First-principles data

At the r2SCAN level, Y6RuSn2 in P-62m shows an average volume of yttrium atoms by Bader partitioning of 19.4 Å³, an average volume of ruthenium atoms by Bader partitioning of 44.0 Å³ and an average volume of tin atoms by Bader partitioning of 44.3 Å³.
According to r2SCAN, ZnO in Pnma has an average volume of zinc atoms by Bader partitioning of 10.7 Å³ and an average volume of oxygen atoms by Bader partitioning of 13.4 Å³.
At the r2SCAN level, AlIrSrSi2 in I-4m2, no. 119 shows an average volume of strontium atoms by Bader partitioning of 16.7 Å³, an average volume of iridium atoms by Bader partitioning of 25.3 Å³, an average volume of aluminum atoms by Bader partitioning of 6.4 Å³ and an average volume of silicon atoms by Bader partitioning of 20.8 Å³.
According to r2SCAN+rVV10, ZnPd(NH3)4(C2O4)2·4H2O in I222, no. 23 has an average volume of nitrogen atoms by Bader partitioning of 15.4 Å³, an average volume of hydrogen atoms by Bader partitioning of 2.5 Å³, an average volume of zinc atoms by Bader partitioning of 8.6 Å³, an average volume of palladium atoms by Bader partitioning of 21.7 Å³, an average volume of carbon atoms by Bader partitioning of 5.4 Å³ and an average volume of oxygen atoms by Bader partitioning of 17.6 Å³.
According to r2SCAN, Rb2Ga2O7B2 in P21/c, no. 14 has an average volume of rubidium atoms by Bader partitioning of 26.5 Å³, an average volume of gallium atoms by Bader partitioning of 8.8 Å³, an average volume of boron atoms by Bader partitioning of 1.7 Å³ and an average volume of oxygen atoms by Bader partitioning of 17.4 Å³.
At the r2SCAN+rVV10 level, TaEu3As3O in Pnma, no. 62 shows an average volume of europium atoms by Bader partitioning of 20.8 Å³, an average volume of tantalum atoms by Bader partitioning of 17.5 Å³, an average volume of arsenic atoms by Bader partitioning of 36.1 Å³ and an average volume of oxygen atoms by Bader partitioning of 15.4 Å³.
At the r2SCAN level, Ir8Rh2Fe in C2/m, no. 12 shows an average volume of iron atoms by Bader partitioning of 9.1 Å³, an average volume of rhodium atoms by Bader partitioning of 12.9 Å³ and an average volume of iridium atoms by Bader partitioning of 14.8 Å³.
At the r2SCAN level, RuCaO4F in C2/m, no. 12 shows an average volume of calcium atoms by Bader partitioning of 11.8 Å³, an average volume of ruthenium atoms by Bader partitioning of 12.1 Å³, an average volume of oxygen atoms by Bader partitioning of 17.2 Å³ and an average volume of fluorine atoms by Bader partitioning of 17.7 Å³.